At the rev-vdW-DF2 on r²SCAN+rVV10 geometries level, one H2 molecule in glassy Y2Si2O7 (at one cell's bottleneck, in a ring of 3 Y, 1 Si and 4 O atoms, centred 1.6 Å from the nearest atom of the undisturbed glass, closest contact H to O 1.75 Å) (remark: not checked against measurements; a learned potential made the glass; a lower path may be missing) shows a permeation barrier (highest point on the lowest-barrier path through the glass, relative to the free gas) of 1.45 eV and a migration barrier from the lowest-energy site to the highest saddle point on the most favorable path through the glass of 1.60 eV. According to rev-vdW-DF2 on r²SCAN+rVV10 geometries, one H2 molecule in amorphous Hf2Si2O5N2 (remark: not checked against measurements; a learned potential made the glass; in some cells what the saddle joins is unconfirmed, or the barrier is only a lower bound for its path) has a gas permeation barrier, taken as the maximum insertion energy along the easiest path through the glass with respect to the free gas (median of 5 supercells) of 1.08 eV and a migration barrier from the lowest-energy site to the highest saddle point on the most favorable path through the glass, median across 5 simulation cells of 1.10 eV. According to r²SCAN+rVV10, one He atom in glassy GeO2 (at one cell's bottleneck, in a ring of 7 Ge and 7 O atoms, centred 2.27 Å from the nearest atom of the undisturbed glass, closest contact He to O 2.55 Å) (remark: not checked against measurements; a learned potential made the glass) has a permeation barrier (highest point on the lowest-barrier path through the glass, relative to the free gas) of 0.12 eV, a migration barrier from the lowest-energy site to the highest saddle point on the most favorable path through the glass of 0.15 eV and a ΔZPE (permeation barrier) of 0.03 eV. At the r²SCAN+rVV10 level, one H2O molecule in glassy GeSe (at one cell's bottleneck, in a ring of 8 Ge and 6 Se atoms, centred 2.29 Å from the nearest atom of the undisturbed glass, closest contact O to Ge 2.09 Å) (remark: not checked against measurements; a learned potential made the glass; a lower path may be missing) shows a permeation barrier (highest point on the lowest-barrier path through the glass, relative to the free gas) of 0.54 eV, a migration barrier from the lowest-energy site to the highest saddle point on the most favorable path through the glass of 1.08 eV and a ΔZPE (permeation barrier) of 0.06 eV. According to PBE0-D3(BJ) on r²SCAN+rVV10 geometries, one N2 molecule in Si-rich a-SiN:H with 13 at.% H (Si52N56H16 model) (remark: not checked against measurements; the glass is a bond-switching model; for the intact gas, which may also react with the glass; may be too low, as a cell with no path isn't counted; in some cells the gas reacts beyond the saddle, or the gas is partly an ion, which semilocal DFT favours) has a gas permeation barrier, taken as the maximum insertion energy along the easiest path through the glass with respect to the free gas (median of 3 supercells) of 4.31 eV and a migration barrier from the lowest-energy site to the highest saddle point on the most favorable path through the glass, median across 3 simulation cells of 4.47 eV. According to r²SCAN on r²SCAN+rVV10 geometries, one He atom in glassy TiSi2O6 (at one cell's bottleneck, in a ring of 3 Ti, 4 Si and 7 O atoms, centred 2.07 Å from the nearest atom of the undisturbed glass, closest contact He to O 2.25 Å) (remark: not checked against measurements; a learned potential made the glass) has a permeation barrier (highest point on the lowest-barrier path through the glass, relative to the free gas) of 0.30 eV and a migration barrier from the lowest-energy site to the highest saddle point on the most favorable path through the glass of 0.30 eV. According to r²SCAN+rVV10, one triplet O2 molecule in glassy Nb2O5 (at one cell's bottleneck, in a ring of 6 Nb and 6 O atoms, centred 2.33 Å from the nearest atom of the undisturbed glass, closest contact O to O 2.57 Å) (remark: not checked against measurements; a learned potential made the glass; bonds of the glass change; the search can miss sites where the gas takes an electron or reacts) has a permeation barrier (highest point on the lowest-barrier path through the glass, relative to the free gas) of 0.38 eV, a migration barrier from the lowest-energy site to the highest saddle point on the most favorable path through the glass of 0.78 eV and a ΔZPE (permeation barrier) of 0.04 eV. At the r²SCAN+rVV10 level, one triplet O2 molecule in glassy Al2O3 (remark: not checked against measurements; a learned potential made the glass; the search can miss sites where the gas takes an electron or reacts; for the intact gas, which may also react with the glass; in some cells the gas reacts beyond the saddle, or the gas is partly an ion, which semilocal DFT favours, or some of the gas's spin passes to the glass, or a lower path may be missing, or what the saddle joins is unconfirmed, or the barrier is only a lower bound for its path, or the top is approximate, as no saddle converged, or the gas only turns or shifts at the saddle) shows a gas permeation barrier, taken as the maximum insertion energy along the easiest path through the glass with respect to the free gas (median of 5 supercells) of 4.39 eV, a permeation barrier height ΔE‡ + ΔZPE (highest point of the easiest path through the glass minus the free gas, median of 5 cells) of 4.44 eV, a migration barrier from the lowest-energy site to the highest saddle point on the most favorable path through the glass, median across 5 simulation cells of 3.91 eV and a diffusion barrier height ΔE‡ + ΔZPE (highest point of the easiest path through the glass minus the lowest site, median of 5 cells) of 3.92 eV.